formula, symmetry, theory, theoretical band gap [eV]
SbI2F6, P-1, hybrid DFT (HSE06), 1.17
MgMnTiP3O12, Cc, r2SCAN+U, 1.16